Simulation summary

At the MACE-MPA-0+D3(BJ) (machine-learned potential) level, the neutral point defect V_Zn in Cs₄CdZnPb₂ (No. 12) (32 atoms per supercell, pure elements as reference) shows a formation enthalpy of 0.20 eV.
According to PBEsol+DMFT, the point defect Ir_Co in Sc₄RhCo₂Zn (No. 166) (with 25% iridium) has a largest local d moment surviving at long times in the paramagnet of 0.343 μ_B and a maximum short-time (τ = 0) d-shell moment of 1.475 μ_B.
At the optPBE-vdW level, the point defect Au_Pd (12-fold site) in LaPd₈Cu₄ (No. 12) (sublattice concentration 1/16) shows a density of electronic states g(E) within roughly 0.4 eV on either side of the Fermi level of 0.633 states/eV per atom.
At the HSE06 level, the point defect Sn_Al in Zn₂AlTe₄ (No. 111) (sublattice concentration 1/4) shows a density of electronic states g(E) within roughly 0.4 eV on either side of the Fermi level of 0.482 states/eV per atom.